First-principles data

compound, symmetry, functional, remark, energy of formation [eV per atom], experiment
monoclinic CsLiCuAgBr4, C2, BLYP, -, -1.28, -
clinobisvanite (VBiO4), -, MS2, doubtful: it includes the strain energy of another functional's geometry, -2.03, -
tetragonal RuRh4Al5, P4/mmm, r2SCAN+rVV10, -, -1.09, -
MgHgZn2Te4, P-4m2, r2SCAN+D4, doubtful: it includes the strain energy of another functional's geometry, -0.57, -
KRbAl2Se4, Pm, DFT-PBEsol, -, -1.08, -
orthorhombic KGaH2, Cmcm, rSCAN, -, -0.30, -
monoclinic Mg2OsRuO8, P2, DFT-PBEsol, doubtful, -1.57, -
V3Mo, P4/mmm, SevenNet-l3i5 (machine-learned potential), -, -0.06, -
monoclinic Ba5SrSSe3Te2, Cm, DFT-r2SCAN, -, -2.28, -
CaPd2Pt2Ag, Imm2, SevenNet-0 (machine-learned potential), -, -0.46, -
orthorhombic Ta2O5, Pbam, DFT-PBEsol, -, -2.79, "Ta2O5 (β): formation enthalpy -489 kcal/mol (powder, 298.15 K, combustion bomb calorimetry)"
orthorhombic Ca2PdCuAl4, Amm2, optB86b-vdW, doubtful: it includes the strain energy of another functional's geometry, -0.52, -